Computed values

Calculations on Sr₂PAt (R3̄m) with HSE yield a calculated widest gap near the Fermi level of 2.397 eV and a calculated gap between filled and empty levels of 2.397 eV.
Calculations on the neutral point defect V(Ga) (6-fold site) in Y₃Cu₂Ga₇ (R3̄m) (48-atom supercell, referenced to the pure elements) with HSE (remark: doubtful: it includes the strain energy of another functional's geometry) yield a formation energy of 1.5 eV.
Calculations on Ti substituting for Hf (site 1 of 3) in Hf5RuZn4 (P4/mmm) (1 in 20) with MACE-MPA-0 (machine-learned potential) yield a substitution energy of 0.1 eV.
With HSE, we obtain for the (11-20) surface of CaZnGe (P63/mmc) (4.2 Å film) a calculated band gap of 0.3 eV.
With SOGGA, we obtain for the (100) melilite-type Ba₂CuGe₂O₇ surface (12.7 Å thick) (remark: doubtful: it includes the strain energy of another functional's geometry) a surface energy of 1.4 J/m².
With N12, we obtain for Hf substituting for Ta (14-fold site) in Ta4Mo3 (I4/mmm) (1 in 20) (remark: doubtful: it includes the strain energy of another functional's geometry) a substitution energy of 0.5 eV.
Calculations on ScFeIrRh (F4̄3m) with PBEsol+SOC yield a density of states within about 0.2 eV of the Fermi level of 0.661 states/eV per atom, a largest spin moment on one atom of 3.180 μB and a largest orbital moment on one atom, in size of 0.102 μB.
Calculations on a sheet of SnAu₂F₈ (P1̄) (2 ML) with r²SCAN+D3(BJ)-ATM yield an electron effective mass of 2.50 electron masses.